First-principles data

- orthorhombic La$_{2}$Pt$_{3}$Si in Pmm2, #25: r2SCAN+rVV10 density 11.17 g cm⁻³, energy relative to competing phases 45 meV per atom, crystal binding energy relative to isolated atoms 6.45 eV/atom, DOS(E$_{F}$) 0.51 per eV per atom
- tetragonal CaCuFSe in P4/nmm, #129: r2SCAN rigidity modulus 34 GPa, elastic modulus (E) 89 GPa
- RbScS2 in R-3m: r2SCAN density 3.32 g cm⁻³, energy relative to competing phases -44 meV per atom, crystal binding energy relative to isolated atoms 4.67 eV/atom
- Ra4ZrO6 in R-3c: r2SCAN formation energy from the elements -2.94 eV/atom